Formula & Symmetry & Case & observed & Functional & Remark & Result \\
\hline
Ti$_4$Cu$_5$Ag & Cmmm, No. 65 & - & - & HSE & - & net magnetization 0.3 μB per atom \\
Ni$_4$Cu & I4/m, No. 87 & - & - & vdW-DF-cx & - & net magnetization 0.4 μB per atom \\
ordered In$_{0.25}$Al$_{0.375}$Ga$_{0.375}$P$_{0.75}$Sb$_{0.25}$ & Cm, No. 8 & - & - & DFT-LDA & doubtful: it includes the strain energy of another functional's geometry & E$_{form}$ -0.3 eV atom⁻¹ \\
FrMnCl$_3$ & P6$_3$/mmc, No. 194 & Bi substituting for Mn (BiMn), 1 of 6 replaced & - & HSE & doubtful: it includes the strain energy of another functional's geometry & energy of substitution 4.1 eV \\
Ti2V2CN3 & R-3m & (11-20) surface, 5.9 Å film & - & GGA-PBEsol & - & DOS within ~0.2 eV of E$_F$ 0.520 states/eV per atom \\
PdNi$_7$ & R-3m, No. 166 & (11-20) face, 5.0 Å thick & - & GGA-PBEsol & - & mean nearest-neighbour distance 2.380 angstrom; slab thickness d between the centres of the outermost atoms 4.237 angstrom; shortest interatomic distance 2.344 angstrom \\
PbMnBr$_4$ & P2/m, No. 10 & free-standing 2D crystal, 2 monolayers & - & HSE06+D3 & - & net magnetization 0.8 μB per atom \\
TaSn$_4$S$_6$Se$_4$ & P3m1, No. 156 & Bi substituting for Sn (BiSn) (site 2 of 4), 1 of 12 replaced & - & HSE06+D3(BJ) & - & energy of substitution 1.6 eV \\
FeCoAl$_2$ & Fm-3m, No. 225 & (110) face, 6.0 Å thick & - & r²SCAN & - & calculated electronic band gap 0.0 eV \\
TaNbPdS$_6$ & Cm, No. 8 & - & - & TM & doubtful: it includes the strain energy of another functional's geometry & mixing energy relative to Ta$_2$PdS$_6$ and Nb$_2$PdS$_6$ in the C2/m structure 0.071 meV per atom \\
ordered PbS$_{0.2}$Se$_{0.6}$Te$_{0.2}$ & Cm, No. 8 & neutral Se vacancy (VSe) (site 2 of 3), 30-atom host supercell, chemical potentials taken from the elemental phases & - & r²SCAN+rVV10 & doubtful & formation energy 2.4 eV \\
RhPt$_2$Ga$_2$ & P-3m1, No. 164 & - & - & HSE & - & DOS within ~0.4 eV of E$_F$ 0.171 states/eV per atom \\
Zr$_2$VGe$_6$ & C222, No. 21 & - & - & HSE12s & - & calculated electronic band gap 0.0 eV \\
Sr6SnGeO2 & Imm2 & - & - & GGA-PBEsol & - & average distance from Sn to its 12 nearest neighbors 3.582 angstrom \\
Mn3CuIn4 & I4/mmm & - & - & GGA-PBEsol & not the ground state; doubtful & mixing energy relative to MnIn and CuIn in the P4/mmm structure -7.580 meV per atom \\
CdS & R3m, No. 160 & (11-20) face, 8.2 Å thick & CdS (P63mc): ionisation energy 7.21 eV & r²SCAN+D3(BJ) & - & ionisation energy 6.3 eV \\